Simulation summary

We ran optB88-vdW//rev-vdW-DF2 on CH3Cl adsorbed on Al/Cu-terminated θ-CuAl2(101) (remark: the same calculation in rev-vdW-DF2 missed its lab check on binding energies) and found that its ΔG of adsorption at 200 °C and a pressure of 10 Pa, harmonic adsorbate model is 0.68 eV, its ΔG of adsorption at 300 °C and a pressure of 10 Pa, harmonic adsorbate model is 0.88 eV and its ΔG of adsorption at 400 °C and a pressure of 10 Pa, harmonic adsorbate model is 1.08 eV.